DFT results

When Pb3Si3N8 [C2] is calculated with PET-OMat-S (machine-learned potential), the V/N is 13.4 Å³/atom.
We ran DFT-PBEsol on tetragonal C2TiW [P4/mmm] and found that its Debye temperature from elastic wave velocities is 716.6 K.
We ran DFT-PBEsol on rhombohedral ordered ZnSn0.5Si0.5O3 [R3] (ε_biax = +1.2% in the (0001) plane) and found that its ΔE vs. the undeformed cell is 3.629 meV per atom and its mean biaxial stress (tension positive) is 5.017 GPa.
When orthorhombic ordered Ba0.5Sr0.5Hf0.5Ti0.5O3 [Pmm2] is calculated with DFT-PBEsol, the E_form is -3.35 eV per atom.